crystal & space group & case & method & remark & result \\
\hline
otherwise H-saturated Si(110) & - & reaction SiH2Cl2(g) → SiH2Cl* + Cl* (dissociative adsorption) at two top atoms that surface each other across a trough (bare Si and bare Si), surface supercell of 1.25 nm² & r²SCAN+rVV10 & - & length of the new Si-Si bond in the product 2.37 Å; length of the new Cl-Si bond in the product 2.10 Å \\
clean NiSi(010) (Pnma setting, b the shortest axis) & - & Cl atom (bonded to Si of the surface; one of 2 alike) of reacted TaCl5 (split into Cl3Ta (on Ni and Si) and 2 × Cl (on Si)), coverage 0.89 × 10¹⁴ cm⁻² & PBEsol ΔSCF on r²SCAN+rVV10 geometries & its lab check passed, but had no case like this; the thin slab distorts; the surface is metastable, as it has a lower form; other products may be lower & core-level Cl 2p3/2 binding energy (from the Fermi level, calibrated to one measured line) 198.63 eV \\
lone bismuth atom on a free-standing one-layer h-BN membrane with a 21.8° pentagon/heptagon tilt grain boundary of the N-N bonded type & - & - & r²SCAN+rVV10 & not checked against measurements; assumes that the spin changes freely & barrier to pass through the sheet from where it lands (from above) 5.32 eV; barrier to pass through the sheet from where it lands (from below) 5.46 eV \\
polar Pca2₁ ZrO2 containing Gd on 6.25% of cation sites together with compensating O-site vacancies on 1.56% of O sites & - & (111) film, biaxial strain ε = +2%, one quasi-random cation arrangement in a Zr30Gd2O63 cell & DFT (LDA) & not checked against measurements & lattice constant a 5.247 Å; lattice constant b 5.084 Å; lattice constant c 5.109 Å \\
the gas-phase reaction AlMe2(tBu) → AlHMe2 + Me2C=CH2 & - & - & ωB97M(2)//PBE0-D3(BJ) & not checked against measurements & reaction enthalpy at 298 K 87.4 kJ/mol \\
Mg_Si in RhSi(011) (MnP type, Si termination, depth 1.4 Å) & - & unit cell with b < a < c & rev-vdW-DF2 & this method missed its lab check on pure metals & substitution energy (Mg taken from solid Mg, Si returned to solid Si) 1.61 eV; segregation energy (from the like site 4.2 Å deep, negative if this site is favored) 0.12 eV \\
Al3Li & Pm-3m, no. 221 & Li self-interstitial (Li_i) & DFT (r2SCAN) & not checked against measurements & effective formation energy (stoichiometric crystal at 300 °C) 2.11 eV \\
low-density amorphous InGaZnO4 (4.75 g/cm³) & - & Ga atom (with a share of the trapped electrons; neighbours O at 1.77, 1.83 and 1.84 Å; nearest metal Zn at 2.75 Å; 1.71 Å from the defect) at an O vacancy (charge 0; the missing O was bonded to 1 In, 1 Ga and 1 Zn; nearest metals In at 1.6 Å, Ga at 1.7 Å, Zn at 1.8 Å, In at 3.7 Å and Zn at 4.0 Å) & HSE06 on r²SCAN geometries & such values missed their lab check; a learned potential made the glass; the sign means little, as η is near 1 & quadrupole coupling C_Q of ⁷¹Ga -24.8 MHz; field-gradient asymmetry η 0.93 \\
single In atom on suspended single-layer 1H-TaS2 with one V_S in the top face & - & - & rev-vdW-DF2 & the same calculation in r2SCAN+rVV10 missed its lab check; a site away from the opening is lower & binding energy (at its deepest site, against the free atom, positive if bound) 2.74 eV; energy relative to bulk In (at its deepest site) -0.31 eV; energy relative to an adatom on the pristine sheet (at its deepest site) 0.45 eV \\
tetragonal P42/nmc Hf0.5Zr0.5O2 co-doped with La on 3.12% of cation sites and F on 1.56% of anion sites & - & zero pressure, one Zr16Hf15LaO63F SQS & r²SCAN+rVV10 & - & mean Born effective charge of La 4.21 e; mean Born effective charge of Hf 5.30 e; mean Born effective charge of Zr 5.39 e; mean Born effective charge of O -2.67 e; mean Born effective charge of F -1.62 e \\
wurtzite GaN doped with 16.7% Y on the cation sites & - & film orientation (0001), -1% biaxial strain, single quasi-random Ga40Y8N48 supercell, lowest unconstrained path located for switching 48 formula units & DFT (LDA) & not checked against measurements & switching barrier 97.7 meV per formula unit \\
bilayer van der Waals heterostructure of PtS2 on HfS2 with parallel AbC AbC stacking & - & registry given bottom first, anions in caps, strained to a shared lattice constant a & optB86b-vdW & not checked against measurements & electrostatic potential step (vacuum above minus below) -112.2 mV; interlayer shear mode of rigid layers 20.3 cm-1; interlayer breathing mode of rigid layers 30.8 cm-1 \\